cubic Mo (Im-3m, No. 229), self-supporting film (orientation (111), thickness 1.18 nm), 13 atomic layers thick, top surface covered by an ordered hydrogen overlayer at 5.8 atoms nm⁻² | PBEsol on rescaled r2SCAN geometries (remark: not checked against measurements) | adsorption energy per H atom (against ½ H2, negative if bound, without zero-point energy): -0.69 eV
cubic Nb (Im-3m, No. 229), self-supporting film (orientation (110), thickness 0.7 nm), 3 atomic layers thick, top surface covered by an ordered hydrogen overlayer at 6.4 atoms nm⁻² | PBEsol on rescaled r2SCAN geometries (remark: not checked against measurements) | adsorption energy per H atom (against ½ H2, negative if bound, without zero-point energy): -1.04 eV
hexagonal Ru (P63/mmc, No. 194), self-supporting film (orientation (10-10), thickness 1.17 nm), ordered hydrogen adlayer of 8.7 atoms per nm² on top of a slab of 10 atomic layers, each face cut at a plane of ruthenium 0.78 Å above the next plane | PBEsol on rescaled r2SCAN geometries (remark: not checked against measurements) | adsorption energy per H atom (against ½ H2, negative if bound, without zero-point energy): -0.77 eV